{"compound": "amorphous indium-gallium oxide (2:1 In:Ga)", "system": "O atom (neighbours Ga at 1.88 Å (which has 5 O), Ga at 2.04 Å (5 O), In at 2.15 Å (6 O); 2.49 Å from the defect) at an O vacancy (charge 0; the missing O was bonded to 1 In and 2 Ga; nearest metals Ga at 2.0 Å, In at 2.1 Å, Ga at 2.3 Å, In at 2.4 Å and In at 3.2 Å)", "method": "LAK ΔSCF on r2SCAN geometries", "remark": "not checked against measurements; a learned potential made the glass", "XPS chemical shift ΔE_b of the O 1s level relative to its mean in the defect-free film [eV]": 0.15}
{"compound": "Ga dangling bond back-bonded to three As atoms near the HfO2/GaAs(110) interface", "system": "0.9 Å into the GaAs from interface 2, the lower (110) face of GaAs against HfO2, Fermi level at the VBM of GaAs, against H2 molecules", "method": "DFT (r2SCAN)", "remark": "one site in one model; not checked against measurements", "E^f (q = +1), H-passivated site as reference [eV]": -0.05, "E^f (q = 0), H-passivated site as reference [eV]": 0.76, "E^f (q = -1), H-passivated site as reference [eV]": 1.66}
{"compound": "I", "space_group": "Immm, orthorhombic", "system": "relaxed using the r2SCAN functional, a the shortest axis and c the longest", "method": "HSE06 + Boltzmann transport with a constant mean free path", "remark": "the same calculation in r2SCAN missed its lab check; without dispersion, so weakly bound layers or chains may lie too far apart; the lattice has imaginary phonons at 295 K in one or more functionals; so anisotropic that a polycrystal's value can lie far from the mean; numerically unsure, as it hardly conducts in one direction", "Hall carrier concentration n_H at 295 K (from the magnitude of the mean R_H) [×10²² cm⁻³]": 1.19}
{"compound": "InGaZnO4", "space_group": "P2/m, monoclinic", "system": "iron at an interstitial site, cation-ordered cell, lowest-energy image of the migration path", "method": "hybrid DFT (HSE06)", "remark": "the supercell may bias an open shell's anisotropy; not checked against measurements", "lowest of the three principal elastic dipole components, charge +3, Fermi level pinned to the VBM (positive = lattice dilation) [eV]": 7.9, "second-largest principal value of the elastic dipole tensor P_ij at q = +3 with the Fermi level at the valence band edge (positive sign for expansion) [eV]": 16.6, "elastic dipole tensor, max. principal value (q = +3, E_F at VBM, > 0 for expansion) [eV]": 40.4}
{"compound": "wurtzite AlN with Mg on 8.33% of the cation sites and Ti on 8.33% of the cation sites", "system": "(0001) film at +2% biaxial strain, one quasi-random Al40Mg4Ti4N48 cell", "method": "DFT-PBEsol", "remark": "not checked against measurements", "c-axis longitudinal speed of sound under open-circuit conditions [km/s]": 9.35}
{"compound": "gas-phase dissociative electron attachment e⁻ + ZrMe3 → ZrMe2⁻ + CH3", "method": "ωB97M-V//ωB97X-D3(BJ)", "remark": "not checked against measurements", "E_th (thermochemical, 0 K) [eV]": 2.50}
{"compound": "amorphous In-Ga-Zn oxide (In:Ga:Zn = 1:3:2)", "system": "Ga atom (with a share of the trapped electrons; neighbours O at 1.85, 1.89 and 1.92 Å; nearest metal Ga at 2.51 Å; 1.54 Å from the defect) at an O vacancy (charge 0; the missing O was bonded to 1 In and 2 Ga; nearest metals Ga at 1.5 Å, Ga at 1.6 Å, In at 2.7 Å, Zn at 3.3 Å and In at 3.5 Å)", "method": "HSE06 ΔSCF on r2SCAN geometries", "remark": "not checked against measurements; a learned potential made the glass", "XPS chemical shift ΔE_b of the Ga 2p level relative to its mean in the defect-free film [eV]": -0.33}
{"compound": "gas-phase reaction WOF4 → WF4 + O", "method": "a collision-limit estimate on ωB97M-V//PBE0-D3(BJ) with Lindemann falloff", "remark": "not checked against measurements; the products need a change of spin", "upper bound on the rate constant as log10(k/s⁻¹), 300 °C, 100 Pa N2": -42.8}
{"compound": "aqueous half-reaction [MnF3(H2O)3] + e⁻ ⇌ [MnF3(H2O)3]⁻", "method": "r2SCAN-D4/SMD//B3LYP-D4 with 12 explicit outer waters", "remark": "the method's mean absolute error on like measurements is 0.30 V", "standard reduction potential vs. SHE [V]": 0.20}
{"compound": "a Ga dangling bond (backed by three N) near the interface of Al2O3 on Al0.25Ga0.75N(0001)", "system": "0.9 Å into the Al0.25Ga0.75N from interface 1, the Ga face, (0001), of Al0.25Ga0.75N against Al2O3, total charge 0, reaction: Ga-H + HF → Ga-F + H2", "method": "r2SCAN+rVV10 + transition-state theory with a kT/h prefactor", "remark": "one path at one site in one model; an end point may not be fully relaxed; not checked against measurements", "log10 k_f (k_f in s⁻¹, ZPE-corrected) at 125 °C": 10.4, "log10 k_f (k_f in s⁻¹, ZPE-corrected) at 400 °C": 11.7}
{"compound": "W(110) (clean surface)", "system": "reaction HfCp(NMe2)3 → C11H22HfN3* + H* (by C-H scission; HfCp(NMe2)3 = (cyclopentadienyl)tris(dimethylamido)hafnium) at a full inhibitor layer of butyl(dimethylamino)dimethylsilane (bound by SiMe2(nBu)(NMe2) → SiC8H20N* + ½ H2; 2.0 per nm²), 1.48 nm² periodic slab model", "method": "r2SCAN+rVV10", "q_B(reacting W, TS) from Bader charge analysis [e]": 0.09, "q_B(reacting C, TS) from Bader charge analysis [e]": 0.51, "q_B(reacting H, TS) from Bader charge analysis [e]": -0.35}
{"compound": "near-interface N vacancy in Si3N4/Si(111)", "system": "3.6 Å inside amorphous Si3N4 from interface 2, site with 3 bonds to Si, E_F set at E_V of Si, exchange with N2 molecules", "method": "HISS", "remark": "one site in one model; not converged with the cell's size; not checked against measurements", "defect formation energy in charge state -1 [eV]": 4.25}
{"compound": "clean β-Si3N4(0001) surface", "system": "surface N atom (bonded to 2 Si, and to In of the adsorbate; 0.2 Å below the adsorbate-free surface's top heavy atom) beside intact adsorbed InMe3, surface coverage 0.67 nm⁻²", "method": "r2SCAN+rVV10", "remark": "the surface is metastable, as it has a lower form; partly dissociated, with a bond stretched by over 18%; at best metastable, as a reacted form is lower", "shortest N-Si bond distance [Å]": 1.63, "largest bonded N–Si distance [Å]": 1.75, "N–In bond length to the adsorbate [Å]": 2.22}
{"compound": "β-Ga2O3", "system": "substitutional beryllium impurity at the gallium site, lowest-energy configuration for each charge state", "method": "DD-r2SCAN", "remark": "not checked against measurements", "relaxation volume in charge state -1 with the Fermi level at the valence band maximum [Å^3]": -6.8, "ΔV_rel (q = -1, E_F = E_C) [Å^3]": -14.0, "change in formation energy per unit tensile biaxial strain in the (001) plane for charge state -1 with the Fermi level at the valence band maximum [meV/%]": 100, "formation energy strain slope, uniaxial tension ∥ [100], q = -1, E_F − E_VBM = 0 [meV/%]": 11}
{"compound": "unmodified TiN (100) surface", "system": "ordered monolayer of the thiol C10H5F17S (R-SH → RS* + ½ H2, R = 1H,1H,2H,2H-perfluorodecyl)", "method": "BEEF-vdW on rev-vdW-DF2 geometries", "remark": "not checked against measurements; a small difference, which magnifies errors", "reaction energy per additional molecule as coverage goes from 2.80 to 3.20 nm⁻² (negative if favourable) [eV]": -1.8, "reaction energy per additional molecule as coverage goes from 3.20 to 3.74 nm⁻² (negative if favourable) [eV]": -1.1}
{"compound": "ruthenium substituted for nickel at the (110) twin boundary in MnP-structured NiSi", "system": "solute coverage of 2.94 nm⁻²", "method": "LAK + Landauer transport", "remark": "the same calculation in r2SCAN missed its lab check on pure metals' clean boundaries; may not be converged", "Δγ_GB (specific resistance change from the clean GB) [fΩ m²]": 0.61, "area-specific resistance [fΩ m²]": 1.80, "mean reflection coefficient for electrons [%]": 51.8, "specific Landauer conductance (per unit area) [×10¹⁵ S/m²]": 0.2887}